We ran rev-vdW-DF2 on Pb2Cd3S4Se (Imm2, No. 44) (+0.75% biaxial strain in the (001) plane) (remark: doubtful) and found that its average electron effective mass is 1.10 m0.

We ran DFT-PBEsol on WMoO6 (I4/mmm) (remark: doubtful: the gap is so narrow that the bands may be inverted) and found that its average electron effective mass is 0.21 m0.

We ran DFT-r2SCAN on a sheet of ZnGeCl6 (remark: doubtful) and found that its average electron effective mass is 2.75 m0.

We ran DFT-PBE on TiSi5C6 (P31m, No. 157) and found that its average electron effective mass is 0.66 m0.

We ran DFT-PBEsol on Mg2Cd3S4Se (R3m) and found that its average electron effective mass is 0.16 m0.

We ran optB88-vdW on rhombohedral lanthanum aluminum oxide (R-3c, No. 167) (+0.8% biaxial strain in the (0001) plane) and found that its average electron effective mass is 0.94 m0.

We ran PBEsol+U on titanium(IV) oxide (P3221, No. 154) and found that its average electron effective mass is 1.28 m0. Experiment gives TiO2 (anatase, I41/amd) an electron mass of 1 m_e (approximate).

When Y2HfTiO7 (Cm) (-2% biaxial strain in the (010) plane) is calculated with LDA+U, the average electron effective mass is 2.24 m0.

We ran DFT-PBEsol on Si2CN4 (Aea2, No. 41) (+2% biaxial strain in the (001) plane) (remark: doubtful) and found that its average electron effective mass is 1.00 m0.

When AsCuS2 (P3m1, No. 156) is calculated with WC (remark: doubtful), the average electron effective mass is 0.16 m0.

When Zn5S3Se2 (R3m) (at 3 GPa) is calculated with PBEsol+D3(BJ), the average electron effective mass is 0.16 m0.

We ran MS2 on Rb2KAsF6 (Fm-3m, No. 225) (+2.25% shear strain between [001] and [110]) (remark: doubtful) and found that its average electron effective mass is 1.27 m0.

When the magnesium zinc oxide MgZnO2 (Cm, No. 8) (-1.5% uniaxial strain along [100]) is calculated with DFT-PBE, the average electron effective mass is 0.26 m0.

When yttrium orthoniobate (P-4m2, No. 115) is calculated with DFT-PBE (remark: doubtful), the average electron effective mass is 0.65 m0.

We ran DFT-PBEsol on GaHfN2F (P-6m2, No. 187) and found that its average electron effective mass is 0.21 m0.

When Cd3Be3S5Se (P3m1, No. 156) (-1% uniaxial strain along [0001]) is calculated with GLLB-SC, the average electron effective mass is 0.28 m0.